crystal & symmetry & system & functional & remark & result \\
\hline
reaction AlH3(N(CH3)3)* → AlH2(N(CH3)3)* + H* on Al-terminated RuAl(100) precovered with 3.1 (Cp) per nm² & - & cell cross-section 1.61 nm^2 & optB88-vdW//rev-vdW-DF2 & the same calculation in rev-vdW-DF2 missed its lab check on clean surfaces' barriers & activation energy from the adsorbed reactant 1.23 eV; E$_{a}$,app (from the gas-phase reactant) -0.06 eV \\
diamond-cubic germanium & Fd$\bar{3}$m & $\mathrm{Hg_{Ge}}$ defect, lowest-energy configuration for each charge state & DD-r²SCAN & the spin is unsure & relaxation volume in charge state 0 10.2 Å³; strain derivative of the formation energy in charge state 0 under tensile biaxial strain in the (001) plane -61 meV/%; strain derivative of the defect formation energy for uniaxial stress along [110] (tensile strain positive), charge state 0, minimum over defect orientations -57 meV/%; rate of change of the formation energy with uniaxial-stress tensile strain along [110], q = 0, highest value over orientations -3 meV/% \\
reaction Rh(cyclo[CH2CHCHCHCHCH])(EtCp)* → Rh(EtCp)* + cyclo[CH2CHCHCHCHCH]* on Rh(100) & - & - & harmonic transition-state theory on rev-vdW-DF2 & this method missed its lab check on barriers; the barrier may be far too high, as the path may not begin at the reactant's lowest pose & log10 of the reverse rate constant in s⁻¹ at 300 °C, per site at unit coverages 6.6 \\
NH$_{3}$* dissociation to NH$_{2}$* + H* on CH$_{2}$CHCHCH$_{2}$/Mo(110) with 1.8 CH$_{2}$CHCHCH$_{2}$ species/nm² & - & cell cross-section 1.12 nm^2 & harmonic transition-state theory on rev-vdW-DF2 & this method missed its lab check on clean surfaces' barriers; the layer has a lower arrangement that the search missed; any barrier to entering the layer is left out & log10 of the reactive uptake coefficient at 300 °C, excluding site blocking by the layer -0.4 \\
Si–Si bond rupture in aqueous medium with F⁻ as the etching species (silicon represented by the cluster Si(OH)$_{3}$–SiH$_{2}$F) & - & 1 M etchant, 3 more waters treated explicitly, associative channel & PBE0-D3(BJ)/SMD//B3LYP-D4 & this method missed its lab check & activation free energy at 25 °C (largest rise from the reactants or any earlier minimum) 51.8 kJ mol⁻¹; log10 of the pseudo-first-order Eyring rate constant per bond in s⁻¹ at 25 °C and 1 mol/L etchant 3.7 \\
AlN(0001) with 0.75 ML OH and 0.25 ML H$_{2}$O on the top-layer Al sites & - & etch step *Al + *OH + HI(g) → *Al-I + H2O(g) (HI turning OH into H2O), supercell cross-section 1.00 nm² & HSE06-D3(BJ)//r²SCAN+rVV10 & one edge is a state of the slab's back; other bonds change too; the polar slab has an unscreened field; the surface is metastable, as it has a lower form & calculated electronic gap of the thin product slab (surface states included, no gas-phase products present) 3.08 eV; highest occupied orbital energy ε$_{HOMO}$ of the slab relative to E$_{vac}$ (post-step, any volatile product removed) -6.92 eV; slab LUMO energy vs. vacuum after reaction, with any gas-phase product removed -3.84 eV \\
amorphous InGaZnO_x (In/Ga/Zn molar ratio 2/1/2) & - & Ga atom (bonded to 4 O; to 5 O without the defect; 2.21 Å from the defect) at an O vacancy (charge 0; the missing O was bonded to 2 In and 2 Ga; nearest metals In at 1.9 Å, Ga at 2.1 Å, Ga at 2.2 Å, In at 2.4 Å and Zn at 2.9 Å) & LAK on r²SCAN geometries & such values missed their lab check; a learned potential made the glass; it may ionize in a larger cell; the sign means little, as η is near 1 & NQCC C_Q for Ga-71 15.7 MHz \\
fluorinated monoclinic HfO2(-111), with 18.3 F per nm² & - & F atom (bonded to C; F-C 1.31 Å; one of 4 alike) of intact adsorbed hexafluorobutadiene, coverage 0.76 per nm² & r²SCAN+rVV10 & the surface is metastable, as it has a lower form & height above the topmost non-hydrogen atom of the adsorbate-free surface 1.5 Å \\
Ge_2O≡Ge dangling bond near the Ge(001)/HfO$_{2}$ interface & - & 0.4 Å into the Ge from interface 2, the lower (001) face of Ge against HfO2, total charge +1, reaction: Ge-H → bare Ge + H in a nearby bond & hybrid DFT (HSE06) & one path at one site in one model; a carrier stays in the bands, so the reacting atoms have another charge; not checked against measurements & total-energy change from initial to final state 1.20 eV \\
hydroxylated wz-ZnO(0001) (5.6 μ-OH nm⁻²) & - & surface Zn atom (bonded to 3 O, and to O of the adsorbate; 1.5 Å below the adsorbate-free surface's top heavy atom) beside the adsorbed product of the step O-ZnMe* + H2O → O-Zn(OH)* + CH4 (earlier: ZnMe2 binds at O-H and loses Me as CH4), surface concentration Γ = 0.92 nm⁻² & r²SCAN ΔSCF on r²SCAN+rVV10 geometries & its lab check passed, but had no case like this; the slab has an unscreened polarization field; the slab's own field lowers the top's lines by roughly 0.2 eV against the substrate's; the product may have lower forms & Zn 2p3/2 binding energy shift relative to the substrate peak 0.05 eV; Zn 2p3/2 BE shift from the substrate line (initial-state part only) -0.03 eV \\
α-cristobalite SiO2(101) with 4.9 single silanols per nm² & - & reaction O-Si(SiCl3)Cl2* + H2 → O-SiH(SiCl3)Cl* + HCl (co-reactant's ligand exchange; following O-H* + Si2Cl6 → O-Si(SiCl3)Cl2* + HCl; the grafted Si is bonded to one O of the surface; SiCl3 = trichlorosilyl), 1.63 nm² cell & transition-state theory on HSE06-D3(BJ)//r²SCAN+rVV10 & r2SCAN+rVV10 missed its lab check on barriers & log10 of the reaction rate per free site (s⁻¹) from the gas phase at 1 Torr and 100 °C -22.6; log10 of the reaction rate per free site (s⁻¹) from the gas phase at 1 Torr and 200 °C -17.0; log10 of the reaction rate per free site (s⁻¹) from the gas phase at 1 Torr and 300 °C -13.3; log10 of the reaction rate per free site (s⁻¹) from the gas phase at 1 Torr and 400 °C -10.8 \\
the aqueous equilibrium [Rh(H2O)6]³⁺ + C6H4N3⁻ ⇌ [Rh(C6H5N3)(OH)(H2O)4]²⁺ + H2O & - & ligand, in any protonation state: benzotriazole & PBE0-D3(BJ)/SMD//B3LYP-D4 with 12 explicit outer waters & the same calculation in ωB97M-V/SMD missed its lab check; the method's mean absolute error on like measurements is 3.3 log units & log10 of the stability constant at 25 °C 13.6 \\